Calculated properties

the aqueous cleavage of the Ge-O bond of GeF3-OSiH3 (a cluster model of SiGe's oxide) by OH⁻, 3 further explicit waters, etchant at 1 mol/L, associative path by ωB97M-V/SMD//B3LYP-D4 (remark: this method missed its lab check) -> relative Gibbs energy of the pre-reactive complex (25 °C, separated reactants as zero) 38.5 kJ/mol, free-energy difference at 25 °C (first intermediate, an adduct, minus separated reactants) -120.9 kJ/mol, Gibbs energy of the Ge–O bond-forming transition state (TS2) at 25 °C measured from the reactants at infinite separation -109.3 kJ/mol, Gibbs free energy of the second intermediate (adduct) relative to the separated reactants at 25 °C -123.9 kJ/mol, ΔG(TS3, 2 H transfers) vs. separated reactants at 25 °C -91.0 kJ/mol, G_rel of the 3rd intermediate (adduct, T = 25 °C, zero at isolated reactants) -106.3 kJ/mol